Calculated properties

Formula  System  Method  Nearest-neighbour distance d<sub>NN</sub> of B (neighbour: Te), charge +3 [Å]  Nearest-neighbour distance d<sub>NN</sub> of B (neighbour: Te), charge +1 [Å]
rhombohedral Sb<sub>2</sub>Te<sub>3</sub>  boron at an interstitial site (B<sub>i</sub>)  HSE06 hybrid DFT  2.26  2.29